Sr2CaPbSe4 (P2/m), Bi substituting for Pb, 1 in 4 / PBEsol / energy of substitution 1.62 eV